We ran ωB97M-V//PBE0-D3(BJ) on the gas-phase reaction Sn(hmds)2 + H2O → Sn(hmds)(OH) + SiMe3(NHSiMe3) (hmds: bis(trimethylsilyl)amido) (remark: not checked against measurements; the reactants first form a complex; the barrier from the reactants' complex may be much higher) and found that its Δ‡H (one step, 298 K, from separated reactants) is -16.6 kJ/mol, its activation Gibbs energy ΔG‡ at 298 K and 1 bar for a single step, with separated reactants as the zero of energy is 33 kJ/mol, its activation Gibbs energy ΔG‡ at 500 K and 1 bar for a single step, with separated reactants as the zero of energy is 67 kJ/mol and its activation Gibbs energy ΔG‡ at 700 K and 1 bar for a single step, with separated reactants as the zero of energy is 101 kJ/mol.

When the gas-phase reaction SnMe3(vinyl) → SnHMe3 + C2H2 is calculated with CCSD(T)//PBE0-D3(BJ) (remark: not checked against measurements), the one-step enthalpic barrier at 298 K is 333.4 kJ/mol.

When the gas-phase reaction MoOF4 + SiH3NHSiH3 → Mo(N(SiH3)2)(OH)F4 (second reactant: a molecular model of an imide bridge; surface modeled: silicon nitride) is calculated with PW6B95-D3(BJ)//ωB97X-D3(BJ) (remark: not checked against measurements), the activation enthalpy at 298 K relative to the separated reactants on the singlet surface is 142.3 kJ/mol.

We ran ωB97M(2)//PBE0-D3(BJ) on the gas-phase reaction Hf(NEtMe)4 → Hf(NHMe)(NEtMe)3 + C2H4 (remark: not checked against measurements) and found that its one-step enthalpic barrier at 298 K is 273.9 kJ/mol.

We ran ωB97M-V//PBE0-D3(BJ) on the gas-phase reaction Ta(CH3)3Cl2 → Ta(CH2)(CH3)Cl2 + CH4 (remark: this method missed its lab check on main-group barriers) and found that its enthalpy barrier at 298 K for one step is 166.7 kJ/mol.

We ran PBE0-D3(BJ)//ωB97X-D3(BJ) on the gas-phase reaction MoH2Cp2 + Si(OH)(OSiH3)3 → MoH(OSi(OSiH3)3)Cp2 + H2 (second reactant: a molecular model of a lone silanol; surface modeled: silica) (remark: not checked against measurements) and found that its activation enthalpy at 298 K relative to the separated reactants on the singlet surface is 149.4 kJ/mol.

When the gas-phase reaction Al(iPr-amd)I2 → AlHI2 + CH3CH(CH3)NC(CH3)NC(CH3)CH3 (iPr-amd: N,N'-diisopropylacetamidinate) is calculated with CCSD(T)//PBE0-D3(BJ) (remark: the same calculation in ωB97M-V missed its lab check on main-group barriers; the saddle lies below the separated products; a bond opens before this saddle, over an unknown barrier), the enthalpy barrier at 298 K for one step is 192.7 kJ/mol.

When the gas-phase reaction W((CH3)3CN)2(N(CH3)2)2 → WH((CH3)3CN)2(N(CH3)2) + CH3NCH2 is calculated with RPBE//PBE0-D3(BJ) (remark: the same calculation in ωB97M-V missed its lab check on main-group barriers), the enthalpy barrier at 298 K for one step is 206.1 kJ/mol.

When the gas-phase reaction Ge(dmamp)2 + HF → GeF(dmamp) + Hdmamp (dmamp: 1-dimethylamino-2-methyl-2-propoxo) is calculated with ωB97M-V//PBE0-D3(BJ) (remark: not checked against measurements; the reactants first form a complex; the barrier from the reactants' complex may be much higher), the Δ‡H (one step, 298 K, from separated reactants) is -2.7 kJ/mol, the activation Gibbs energy ΔG‡ at 298 K and 1 bar for a single step, with separated reactants as the zero of energy is 41 kJ/mol, the activation Gibbs energy ΔG‡ at 500 K and 1 bar for a single step, with separated reactants as the zero of energy is 72 kJ/mol and the activation Gibbs energy ΔG‡ at 700 K and 1 bar for a single step, with separated reactants as the zero of energy is 104 kJ/mol.

When the gas-phase reaction FeCp2 + NH3 → FeCp(NH2) + CpH is calculated with ωB97M-V//PBE0-D3(BJ) (remark: not checked against measurements; unsure, as CCSD(T) disagrees; spin-contaminated; the products need a change of spin; the barrier from the reactants' complex may be much higher), the Δ‡H (one step, 298 K, from separated reactants) is 232.9 kJ/mol, the activation Gibbs energy ΔG‡ at 298 K and 1 bar for a single step, with separated reactants as the zero of energy is 267 kJ/mol, the activation Gibbs energy ΔG‡ at 500 K and 1 bar for a single step, with separated reactants as the zero of energy is 291 kJ/mol and the activation Gibbs energy ΔG‡ at 700 K and 1 bar for a single step, with separated reactants as the zero of energy is 315 kJ/mol.

We ran ωB97M(2)//PBE0-D3(BJ) on the gas-phase reaction La(OEt)3 + NH3 → La(NH2)(OEt)2 + EtOH (remark: not checked against measurements; the saddle lies below the separated products; the reactants first form a complex; the barrier from the reactants' complex may be much higher) and found that its Δ‡H (one step, 298 K, from separated reactants) is -5.1 kJ/mol.

We ran ωB97M-V//ωB97X-D3(BJ) on the gas-phase silylation reaction TiI4 + SiHCl3 → Ti(SiCl3)I3 + HI (remark: not checked against measurements) and found that its activation enthalpy at 298 K relative to the separated reactants on the singlet surface is 191.3 kJ/mol.